Computed values

Task: estimate the PBEsol on HSE06 geometries result for substitutional Sb on the N site in wurtzite GaN (+2 charge state, S = 1, near-C1 symmetry) (remark: the ground state is unsure).
Answer: net spin on all the Ga atoms 0.33 electrons, net spin on all the N atoms 0.97 electrons and net spin on all the Sb atoms 0.70 electrons

Q: What does DD-PBE0 on HSE06 geometries give for Sn on In's site next to Zn on Ga's site in InGaZnO4 (P2/m) (Ga and Zn ordered in rows, charge +1, spin 1/2, on the In site with 6 O at a mean 2.19 Å, about Cs symmetry)?
A: The net spin on all the Ga atoms is -0.01 electrons, the net spin on all the In atoms is 0.00 electrons, the net spin on all the O atoms is 1.00 electrons, the net spin on all the Sn atoms is 0.00 electrons and the net spin on all the Zn atoms is 0.01 electrons.

Q: What does HSE06 hybrid DFT give for a native O interstitial complexed with a native O interstitial in β-Ga2O3 (C2/m) (q = +1, S = 1/2, approximately C1 symmetry) (remark: this charge is never the stable one)?
A: The net spin on all the Ga atoms is -0.01 electrons and the net spin on all the O atoms is 1.01 electrons.